crystal	symmetry	functional	result
MnCu3	I4/mmm	DFT (r2SCAN)	Drude plasma frequency 6.93 eV; root-mean-square Fermi velocity 8.52 ×10⁵ m/s; ρ0 × λ 9.49 ×10⁻¹⁶ Ω m²; plasma frequency along the direction where it is lowest 6.93 eV; maximum plasma frequency 6.93 eV; best-axis ρλ 8.99 ×10⁻¹⁶ Ω m²
hexagonal Rh2ZrSb	P63/mmc	DFT (r2SCAN)	Drude plasma frequency 4.07 eV; root-mean-square Fermi velocity 4.38 ×10⁵ m/s; ρ0 × λ 15.1 ×10⁻¹⁶ Ω m²; plasma frequency along the direction where it is lowest 2.35 eV; maximum plasma frequency 4.71 eV; best-axis ρλ 11.7 ×10⁻¹⁶ Ω m²
rhombohedral SrAgAuIn	R3m	DFT (r2SCAN)	Drude plasma frequency 5.83 eV; root-mean-square Fermi velocity 8.73 ×10⁵ m/s; ρ0 × λ 13.4 ×10⁻¹⁶ Ω m²; plasma frequency along the direction where it is lowest 4.12 eV; maximum plasma frequency 6.52 eV; best-axis ρλ 11.3 ×10⁻¹⁶ Ω m²
ScMg2In	Amm2	DFT (r2SCAN)	Drude plasma frequency 3.84 eV; root-mean-square Fermi velocity 5.20 ×10⁵ m/s; ρ0 × λ 18.5 ×10⁻¹⁶ Ω m²; plasma frequency along the direction where it is lowest 3.47 eV; maximum plasma frequency 4.12 eV; best-axis ρλ 16.4 ×10⁻¹⁶ Ω m²
cubic Nb6PtAl	Pm-3	DFT (r2SCAN)	Drude plasma frequency 3.18 eV; root-mean-square Fermi velocity 2.27 ×10⁵ m/s; ρ0 × λ 12.5 ×10⁻¹⁶ Ω m²; spin polarization P of the electric current -4 %
monoclinic Y8Mg2In	C2/m	DFT (r2SCAN)	Drude plasma frequency 1.86 eV; root-mean-square Fermi velocity 2.16 ×10⁵ m/s; ρ0 × λ 32.7 ×10⁻¹⁶ Ω m²; plasma frequency along the direction where it is lowest 1.45 eV; maximum plasma frequency 2.10 eV; best-axis ρλ 25.6 ×10⁻¹⁶ Ω m²
tetragonal TiNiPtGa	I-4m2	DFT (r2SCAN)	Drude plasma frequency 1.78 eV; root-mean-square Fermi velocity 3.40 ×10⁵ m/s; ρ0 × λ 56.4 ×10⁻¹⁶ Ω m²; plasma frequency along the direction where it is lowest 1.43 eV; maximum plasma frequency 2.32 eV; best-axis ρλ 36.1 ×10⁻¹⁶ Ω m²
monoclinic La3Sc2Se7	C2/m	r2SCAN+rVV10	Drude plasma frequency 1.76 eV; root-mean-square Fermi velocity 4.67 ×10⁵ m/s; ρ0 × λ 74.6 ×10⁻¹⁶ Ω m²; plasma frequency along the direction where it is lowest 0.67 eV; maximum plasma frequency 2.67 eV; best-axis ρλ 33.7 ×10⁻¹⁶ Ω m²
tetragonal MnFeAl2	P4/mmm	DFT (r2SCAN)	Drude plasma frequency 3.25 eV; root-mean-square Fermi velocity 3.46 ×10⁵ m/s; ρ0 × λ 16.9 ×10⁻¹⁶ Ω m²; plasma frequency along the direction where it is lowest 3.17 eV; maximum plasma frequency 3.40 eV; best-axis ρλ 16.7 ×10⁻¹⁶ Ω m²
tetragonal Cr2MnRu	P4mm	DFT (r2SCAN)	Drude plasma frequency 2.21 eV; root-mean-square Fermi velocity 2.90 ×10⁵ m/s; ρ0 × λ 35.0 ×10⁻¹⁶ Ω m²; plasma frequency along the direction where it is lowest 1.86 eV; maximum plasma frequency 2.36 eV; best-axis ρλ 28.8 ×10⁻¹⁶ Ω m²
monoclinic Sc4Ga2O	P21/m	DFT (r2SCAN)	Drude plasma frequency 1.59 eV; root-mean-square Fermi velocity 2.52 ×10⁵ m/s; ρ0 × λ 53.1 ×10⁻¹⁶ Ω m²; plasma frequency along the direction where it is lowest 0.98 eV; maximum plasma frequency 2.09 eV; best-axis ρλ 35.7 ×10⁻¹⁶ Ω m²
tetragonal NbRh2Au	P4/mmm	DFT (r2SCAN)	Drude plasma frequency 3.16 eV; root-mean-square Fermi velocity 4.62 ×10⁵ m/s; ρ0 × λ 26.9 ×10⁻¹⁶ Ω m²; plasma frequency along the direction where it is lowest 2.81 eV; maximum plasma frequency 3.33 eV; best-axis ρλ 25.9 ×10⁻¹⁶ Ω m²
MgZn6Ga2	Immm	DFT (r2SCAN)	Drude plasma frequency 7.72 eV; root-mean-square Fermi velocity 11.0 ×10⁵ m/s; ρ0 × λ 9.58 ×10⁻¹⁶ Ω m²; plasma frequency along the direction where it is lowest 7.43 eV; maximum plasma frequency 8.23 eV; best-axis ρλ 8.35 ×10⁻¹⁶ Ω m²
B2 YMg	Pm-3m	DFT (r2SCAN)	Drude plasma frequency 4.20 eV; root-mean-square Fermi velocity 3.99 ×10⁵ m/s; ρ0 × λ 11.9 ×10⁻¹⁶ Ω m²
Y2Rh3CuGa4	P-4m2	DFT (r2SCAN)	Drude plasma frequency 4.36 eV; root-mean-square Fermi velocity 4.65 ×10⁵ m/s; ρ0 × λ 12.8 ×10⁻¹⁶ Ω m²; plasma frequency along the direction where it is lowest 3.06 eV; maximum plasma frequency 4.88 eV; best-axis ρλ 10.2 ×10⁻¹⁶ Ω m²
LaCoAl	C2/m	DFT (r2SCAN)	Drude plasma frequency 2.74 eV; root-mean-square Fermi velocity 3.01 ×10⁵ m/s; ρ0 × λ 22.0 ×10⁻¹⁶ Ω m²; plasma frequency along the direction where it is lowest 2.18 eV; maximum plasma frequency 3.44 eV; best-axis ρλ 13.9 ×10⁻¹⁶ Ω m²